We ran r2SCAN on an In atom (bonded to 6 O at 2.13 to 2.43 Å) in a-InGaZnO$_4$ at a low density of 4.75 g/cm³ (quenched, defect-free, sample ID 3) (remark: such values missed their lab check, which had only other elements; a learned potential made the glass; the sign means little, as η is near 1) and found that its ¹¹⁵In quadrupole coupling C_Q (eQV_zz/h) is 98 MHz and its η (EFG) is 0.94.

When cyclo[CCCH(O)CCHCH](ads) → CCHCHCCCHO(ads) on Mo(111) is calculated with harmonic transition-state theory on optB88-vdW//rev-vdW-DF2 (remark: the same calculation in rev-vdW-DF2 missed its lab check on barriers), the log10 of the rate constant of the forward reaction in s⁻¹ at 200 °C is 10.2, the log10 of the rate constant of the forward reaction in s⁻¹ at 300 °C is 10.7, the log10 of the rate constant of the forward reaction in s⁻¹ at 400 °C is 11.1 and the decadic logarithm of the backward rate coefficient in s⁻¹ at 300 °C is -0.5.

We ran HSE06 on r2SCAN+rVV10 geometries on a polar o-phase (Pca21) HfO$_2$ (010) film with 2 layers of metal ions and vacuum on both sides (polar along c, each face carrying 2 × 2 F in place of 2 O per 26 Å²) (remark: not checked against measurements; the film left that phase as it relaxed, and what it became depends on the search; the k-mesh can miss a band edge) and found that its two-surface average ionization energy (IE) is 8.63 eV, its electron affinity averaged over both surfaces is 2.16 eV and its calculated VBM–CBM gap (counting any surface states) is 6.47 eV.

When MoCl5 adsorbed on a full inhibitor layer of 1,2-ethanedithiol (bound by ethanedithiol + NH2* → C2H5S2* + NH3; 3.4 per nm²), less one molecule per cell, on NH$_2$/NH-terminated amorphous Si$_3$N$_4$ (4.3 NH$_2$/nm², 4.3 NH/nm²) (cell footprint 1.16 nm²) is calculated with r2SCAN+rVV10 (remark: one patch of a glass that a learned potential made; the reference layer relaxed to a lower form; the slab has a lower form), the shortest Mo–S distance between the molecule and an inhibitor (Mo in the molecule, S in the inhibitor) is 2.63 Å, the height of the precursor Mo atom above the topmost heavy atom of the undisturbed layer is 0.7 Å and the net molecular charge in the adsorbed state (Bader partitioning) is -0.32 e.

When the reaction Si-H* + HfCp2Me2 → Si-Me* + HfH(C5H5)2Me (HfCp2Me2 = bis(cyclopentadienyl)dimethylhafnium) on H/Si(100)-(2×1) at one H per dimer atom (cell footprint 1.18 nm²) is calculated with r2SCAN+rVV10 (remark: not checked against measurements), the ΔE, separated reactants → adsorbed products is -0.64 eV, the reaction energy including product desorption, relative to the separated reactants is -0.15 eV and the energy required to desorb the gaseous product is 0.48 eV.

We ran r2SCAN+rVV10 on wurtzite GaN with Zn on 8.33% of the cation sites and O on 8.33% of the anion sites (stress-free, one quasi-random Ga44Zn4N44O4 cell) (remark: not checked against measurements) and found that its thickness-extensional coupling factor squared, k_t² is 1.8 %.

When the binding of CH$_3$O$_3$S⁻ to [TaO(OH)$_3$(H$_2$O)$_2$] in water with uptake of one H⁺ to form [Ta(CH$_3$O$_3$S)(OH)$_4$(H$_2$O)] and H$_2$O (ligand, in any protonation state: methanesulfonate) is calculated with r2SCAN-D4/SMD//B3LYP-D4 with 12 explicit outer waters (remark: not checked against measurements, and ωB97M-V/SMD's mean absolute error on binding constants is 1.8 log units), the decimal logarithm of the equilibrium constant K at 25 °C is 2.9.

We ran HSE06 ΔSCF on r2SCAN+rVV10 geometries on an O atom (in C3H11HfO3Si; bonded to H and Hf; accepting an H bond from O; one of 2 alike) of the adsorbed product of the step Hf-O-H* + SiMe3(NMe2) → Hf-O-SiMe3* + HNMe2 (earlier: HfCl4 binds at O-H and loses Cl as HCl, then H2O replaces the grafted group's Cl with OH, releasing HCl (three times)) on hydroxylated α-cristobalite SiO$_2$(101) (single silanols, 4.9 OH/nm²) (adsorbed at an areal density of 0.61/nm²) (remark: not checked against measurements; the product may have lower forms) and found that its O 1s BE shift from O with 2 bonded H neighbors in H$_2$O vapor is -2.27 eV.